Simulation summary

We ran HSE06 on a vacant tin site in rutile tin dioxide (charge -3, spin 1/2, about C1 symmetry, nucleus: Sn with 6 O at 2.06 to 2.07 Å, 3.56 Å from the atom with the most spin) (remark: the isotropic part lacks core polarization) and found that its smallest-magnitude principal value of the ¹¹⁹Sn hyperfine tensor is 21.8 MHz, its ¹¹⁹Sn HFC tensor principal value (second largest in magnitude) is 23.7 MHz and its principal ¹¹⁹Sn hyperfine coupling constant of largest magnitude is 25.0 MHz.